{"compound": "Rh4Ir6NiRu", "space_group": "P-1", "method": "r2SCAN", "mean atomic volume [Å^3/atom]": 14}
{"compound": "AgCd₂GaS₄", "space_group": "Pmn2₁", "method": "PBEsol", "conduction-band effective mass [m₀]": 0.13}
{"compound": "La2SbBr2", "space_group": "P-3m1", "method": "rev-vdW-DF2", "mean density of states in a window of roughly ±0.2 eV centred on EF [states/eV per atom]": 0.429}
{"compound": "TiRuSb₂O₈", "space_group": "Amm2", "system": "using the TiRuBi₂O₈ cell parameters", "method": "r2SCAN", "mean NN distance [Å]": 1.962, "⟨dNN⟩ (Sb site, 6-fold coordination) [Å]": 2.306}
{"compound": "TlNiAlF₆", "space_group": "P312", "system": "+3.6% biaxial strain in (0001), no Poisson relaxation", "method": "HSE06", "net magnetic moment μ [μB per atom]": 0.2}
{"compound": "Sc2Ti2Ni7Pd5", "space_group": "I-42m", "system": "-3% biaxial strain in the (001) plane", "method": "PBEsol", "mean density of states in a window of roughly ±0.4 eV centred on EF [states/eV per atom]": 0.691, "strain energy Es [meV atom⁻¹]": 20.48, "mean biaxial stress (tension positive) [GPa]": -8.894}
{"compound": "Ca₄ZnPb₂", "space_group": "R-3m", "method": "N12", "formation energy [eV per atom]": -0.3}
{"compound": "La₃ScTi₅Ga₆", "space_group": "F222", "method": "PBEsol", "mean atomic volume [Å^3/atom]": 21}
{"compound": "C₆H₁₄Se₅", "space_group": "C2", "system": "at 3 GPa", "method": "GLLB-SC", "conduction-band effective mass [m₀]": 0.99}
{"compound": "Mg₂CdBr₆", "space_group": "C2/m", "method": "rev-vdW-DF2", "remark": "doubtful", "reciprocal of the direction-averaged inverse hole effective mass [m₀]": 1.609}
{"compound": "BaMn₂F₆", "space_group": "P-31m", "system": "120° spin spiral", "method": "PBEsol+U", "maximum local spin moment [μB]": 4.231, "ΔE vs. the calculation with initially parallel spins [meV per Mn atom]": -0.023}
{"compound": "Y₂Au₂ZnHg₂", "space_group": "P-1", "system": "P-1 ordered phase, 75% dissimilar pairs", "method": "PET-MAD-S 1.6 (machine-learned potential)", "remark": "doubtful: a label or description may not fit the structure that was computed", "total-energy difference E − E(ordered Cm) [meV atom⁻¹]": -2.435}
{"compound": "Cd4SeSPo2", "space_group": "Fmm2", "method": "LDA", "remark": "doubtful: it includes the strain energy of another functional's geometry", "total-energy difference E − E(ordered I-4) [meV atom⁻¹]": 21.95}
{"compound": "Bi₃NbO₇", "space_group": "C222₁", "system": "biaxial ε∥ = +0.8%, (010) plane", "method": "TM", "remark": "doubtful", "reciprocal of the direction-averaged inverse hole effective mass [m₀]": 1.244}
{"compound": "Zn₂LaSi₂", "space_group": "P4/mmm", "method": "MS2", "mean density of states in a window of roughly ±0.2 eV centred on EF [states/eV per atom]": 0.306}
{"compound": "W₃VCrN₅", "space_group": "R3m", "system": "at 1.5 GPa", "method": "HSE06", "remark": "not the ground state", "calculated band gap Eg [eV]": 0.0}